the decomposition of surface-bound Ni(CH3)Cl to surface-bound NiCl and CH3 on aluminum-terminated NiAl(100) was studied in optB88-vdW//rev-vdW-DF2 (remark: this method puts whole depositions too far uphill), where its ΔrE for separately adsorbed species equals -0.19 eV.
Within rev-vdW-DF2, the reaction Ru(dmbd)(CO)3* + O* → Ru(CH3C(CH)C(CH2)CH3)(CO)3* + OH* on Ru(10-15) (dmbd: 2,3-dimethylbutadiene) (remark: this method puts whole depositions too far uphill) is found to have a ΔrE for separately adsorbed species of -0.31 eV.
the decomposition of surface-bound CH3CH2I to surface-bound CH2CH2I and H on Rh(111) with 3.0 coadsorbed PF3 per nm² (1.01 nm² cell) was studied in r2SCAN+rVV10//rev-vdW-DF2 (remark: not checked against measurements; an adsorbed state may be short-lived; the slab's lower magnetic state isn't used), where its ΔrE for separately adsorbed species equals 0.23 eV.
The reaction O-AlMeCl* + H → O-AlCl(CH2)* + H2 (hydrogen abstraction by a radical; following O-H* + AlMe2Cl → O-AlMeCl* + CH4; the grafted Al is bonded to one O and one OH of the surface) on (101) surface of α-cristobalite SiO2 with 4.9 Q³ silanols per nm² (1.63 nm² cell) was studied in HSE06-D3(BJ)//r2SCAN+rVV10 (remark: not checked against measurements), where its energy of reaction ΔEr (reactants and products both separated) equals 0.00 eV, its energy of reaction with all products still adsorbed, relative to the isolated reactants equals -0.11 eV and its desorption energy of the gas-phase product equals 0.11 eV.
the decomposition of chemisorbed or physisorbed SiFCH3 to surface-bound SiCH3 and F on Co/Si-terminated CoSi2(110) was studied in RPBE//rev-vdW-DF2 (remark: not checked against measurements), where its ΔrE for separately adsorbed species equals -0.23 eV.
Within r2SCAN+rVV10//rev-vdW-DF2, the surface reaction NH3* + I* → NH2* + HI* on an Al/Cu-terminated η2-CuAl(001) slab in the b < c < a axis setting (remark: not checked against measurements) is found to have a ΔrE for separately adsorbed species of 1.57 eV.
The reaction O-H* + Si2Cl6 → O-Si(SiCl3)Cl2* + HCl (first ligand exchange; SiCl3 = trichlorosilyl) on hydroxylated monoclinic HfO2(-111), with 2.3 terminal OH, 2.3 bridging OH and 2.3 H2O per nm² (1.31 nm² cell) was studied in r2SCAN+rVV10 (remark: not checked against measurements), where its final-state energy with the by-product desorbed, referenced to the isolated reactants (best site found) equals -0.92 eV.
Within RPBE//rev-vdW-DF2, the decomposition of surface-bound N2H4 to surface-bound NH2NH and H on Mo(321) with 12.6 coadsorbed NH per nm² (1.11 nm² cell) (remark: not checked against measurements) is found to have a ΔrE for separately adsorbed species of -1.15 eV.
Within r2SCAN+rVV10, the etch step (*N)2(*NH)SiBr + HCl(g) → (*N)2(*NH)SiCl + HBr(g) (HCl replacing Br) on β-Si3N4(0001) with surface group densities of 6.0 nm⁻² for NH2 and 6.0 nm⁻² for NH (1.50 nm² cell) (remark: not checked against measurements) is found to have an energy of reaction for infinitely separated reactants and products of -0.04 eV.
Within HSE06-D3(BJ)//r2SCAN+rVV10, the etch step (*Ge)2(*SiH)Ge• + F2(g) → (*Ge)2(*SiH)GeF + F(g) (the dangling bond taking F from F2) on Si0.5Ge0.5(100)-(2×1), with one H on each dimer atom (1.22 nm² cell) (remark: not checked against measurements; one random arrangement of the alloy; other bonds change too) is found to have an energy of reaction for infinitely separated reactants and products of -3.24 eV, a reaction energy ΔEr (free reactants to adsorbed products, desorption excluded) of -6.61 eV and a desorption energy of the gas-phase product of 3.37 eV.
the reaction BH3* + F* → BH2* + HF* on Ir(211) precovered with 12.8 F per nm² (1.09 nm² cell) was studied in r2SCAN+rVV10//rev-vdW-DF2 (remark: not checked against measurements; the layer rearranges into a higher form than its reference, and a lower one may exist; a bond is so stretched that an adsorbate may be little more than its pieces; an adsorbed state may be short-lived), where its ΔrE for separately adsorbed species equals -1.63 eV.
Within rev-vdW-DF2, the CH3CC* → CH2CC* + H* step on the (101) face of Al/Cu-terminated θ-CuAl2 (remark: not checked against measurements) is found to have a ΔrE for separately adsorbed species of 0.13 eV.
Within r2SCAN+rVV10//rev-vdW-DF2, the reaction AlCpI* → AlI* + (Cp)* on Al-terminated D023-ZrAl3(110) (remark: this method puts whole depositions too far uphill) is found to have a ΔrE for separately adsorbed species of 0.19 eV.
Within r2SCAN+rVV10//rev-vdW-DF2, the reaction TiBr* → Ti* + Br* on Si/Ti-terminated C54-TiSi2(131) (axes a < b < c) (remark: this method puts whole depositions too far uphill) is found to have a ΔrE for separately adsorbed species of 0.69 eV.
Within optB88-vdW//rev-vdW-DF2, the reaction Hf(CH3O)(MeCp)2(CH3)* → Hf(cyclo[C(CH2)CHCHCHCH])(CH3O)(MeCp)(CH3)* + H* on Si-terminated HfSi(210) (axes b < c < a) (remark: this method puts whole depositions too far uphill; an adsorbate's ring lies on the surface, and has nearly left its metal) is found to have a ΔrE for separately adsorbed species of 0.12 eV.
Within RPBE//rev-vdW-DF2, the decomposition of chemisorbed or physisorbed HfHCl2 to surface-bound HfHCl and Cl on Hf/N-terminated HfN(100) (remark: this method puts whole depositions too far uphill) is found to have a ΔrE for separately adsorbed species of 0.12 eV.
The etch step (*As)2(*AsF)GaF → the surface without it + GaF(g) (GaF leaving; once the site has reacted with 1 F2) on (110) face of GaAs with no preadsorbed species (1.35 nm² cell) was studied in r2SCAN+rVV10 (remark: not checked against measurements), where its reaction energy E_rxn with the separated products as the final state equals 2.60 eV and its desorption energy of the gas-phase product equals 1.05 eV.
Within RPBE//r2SCAN+rVV10, the ligand transfer F* + Ga(CH3)3 → CH3* + GaF(CH3)2, which hands CH3 to a top Sn atom (originally bonded to 6 F) on SnF4(001) (1.65 nm² cell) (remark: not checked against measurements) is found to have a reaction energy at infinite separation of both reactants and products of -1.14 eV, an energy of the adsorbed products relative to the separated reactants, before desorption of -1.34 eV and a product desorption energy of 0.20 eV.
The reaction O-H* + O-TiF3* → (O)2TiF2* + HF (later ligand exchange; following O-H* + TiF4 → O-TiF3* + HF; the grafted Ti is bonded to one O and one OH of the surface) on hydroxylated anatase TiO2(001) surface with a terminal OH density of 4.7 nm⁻² (1.28 nm² cell) was studied in r2SCAN+rVV10 (remark: not checked against measurements), where its ΔE to the non-interacting products (reaction energy) equals 0.93 eV, its ΔE_rxn (adsorbed products, before desorption) equals 0.51 eV and its desorption energy of the gaseous product equals 0.42 eV.
Within RPBE//rev-vdW-DF2, H atom transfer from adsorbed PH3 to the Al-terminated Ni2Al3(10-11) surface, leaving PH2* (remark: not checked against measurements) is found to have a ΔrE for separately adsorbed species of -1.11 eV.
Within ωB97M-V//r2SCAN+rVV10, the ligand transfer O* + SiF4 → O-SiF3* + F*, which hands F to a top Mg atom (originally bonded to 5 O) on (100)-oriented MgO with a clean surface (1.41 nm² cell) (remark: not checked against measurements; includes a rearrangement of the surface) is found to have a reaction energy from the separated reactants to the product of 0.15 eV.
Within r2SCAN on r2SCAN+rVV10 geometries, the reaction Si-O + HCl → Si-Cl + H-O of one molecule with one Si-O bond in non-crystalline SiOₓ of composition x = 1.75 (Si40O70 cell) (lowest found in a search over such bonds) (remark: the same calculation in r2SCAN+rVV10 missed its lab check on reaction energies; the glass is a bond-switching model) is found to have a ΔrE relative to the infinitely separated molecule and glass, negative if exoergic of -0.07 eV.
Within optB88-vdW//rev-vdW-DF2, Si3H8* → SiH3SiHSiH3* + H* on Si-terminated IrSi(011) (b < a < c) with 7.6 Si nm⁻² preadsorbed (1.57 nm² cell) (remark: not checked against measurements) is found to have a ΔrE for separately adsorbed species of -1.14 eV.
the reaction SiH3CH3* → CH3* + SiH3* on Co/Si-terminated CoSi(100) precovered with 8.5 Cl per nm² (1.17 nm² cell) was studied in r2SCAN+rVV10//rev-vdW-DF2 (remark: not checked against measurements; the surface itself rearranges; the slab's lower magnetic state isn't used), where its ΔrE for separately adsorbed species equals 1.22 eV.